Calculated properties

r2SCAN+rVV10 predicts that SiH3(NMe2) adsorbed on Si(111), with one F on each top Si atom (associative (non-dissociative) adsorption at 0.87 nm⁻²) (remark: an idealized termination) has a net QTAIM charge of the adsorbate of 0.10 e and a VL shift upon adsorption of -0.54 eV.